First-principles data

transition-state theory on ωB97M-V//r2SCAN+rVV10 run on amorphous HfO2 with 6.7 OH per nm², reaction O-H* + HfCp(OMe)3 → O-Hf(OMe)3* + CpH (HfCp(OMe)3 = (cyclopentadienyl)trimethoxohafnium) at a full inhibitor layer of acetic acid (bound by AcOH + OH* → C2H3O2* + H2O; 6.7 per nm²), less one molecule per cell,, 1.19 nm² cell, gas at 10 Pa (remark: not checked against measurements; a surface atom is drawn up, over an unknown barrier; an unconfirmed saddle; one patch of a glass that a learned potential made; with estimated vibrations) finished: log10(r_net / s⁻¹) per site at 150 °C, competing reactions neglected = -15.8, log10(r_net / s⁻¹) per site at 250 °C, competing reactions neglected = -14.2, log10(r_net / s⁻¹) per site at 350 °C, competing reactions neglected = -13.1
transition-state theory on rev-vdW-DF2//r2SCAN+rVV10 run on clean TiN(100) surface, reaction Ru(cymene)(chd) → Ru(cymene)* + chd* (Ru(cymene)(chd) = (1,3-cyclohexadiene)(p-cymene)ruthenium) at a full inhibitor layer of acetylacetone (enol) (bound by Hacac → C5H7O2* + ½ H2; 3.4 per nm²), supercell area 1.78 nm², p_gas = 10 Pa (remark: not checked against measurements; a surface atom is drawn up, over an unknown barrier; from a constrained structure, not a true saddle; its electronic state is in doubt; the final products' energy is unknown; with estimated vibrations) finished: log10(r_net / s⁻¹) per site at 150 °C, competing reactions neglected = -81.1, log10(r_net / s⁻¹) per site at 250 °C, competing reactions neglected = -66.1, log10(r_net / s⁻¹) per site at 350 °C, competing reactions neglected = -55.8